orthorhombic InRuCaGe2 in Pnma / r2SCAN / E_f: -0.42 eV per atom